Crystal; Space group; Functional; Result
CeHf3O8; P-1; DFT (r2SCAN); "Ce 5d orbital occupancy per atom 1.4; centroid of the occupied Ce 5d PDOS (E_VBM = 0) -3.02 eV; Ce 4f orbital occupancy per atom 0.9; centroid of the occupied Ce 4f PDOS (E_VBM = 0) -1.32 eV; Hf 5d orbital occupancy per atom 1.6; centroid of the occupied Hf 5d PDOS (E_VBM = 0) -3.13 eV"
Ca2LaCu2Zn2Si4; Immm; DFT (r2SCAN); "unscreened plasma frequency 3.06 eV; rms band velocity at the Fermi level 4.76 ×10⁵ m/s; product of resistivity and mean free path 28.7 ×10⁻¹⁶ Ω m²; minimum unscreened plasma frequency 2.18 eV; largest principal plasma frequency 3.44 eV; ρλ product along the best axis 21.8 ×10⁻¹⁶ Ω m²"